Calculated properties

Formula; Symmetry; Theory; C44 [GPa]; C55 [GPa]; C66 [GPa]
orthorhombic Cd(VO)2(PO4)2; Fdd2; r2SCAN+U; 70.9; 86.5; 80.3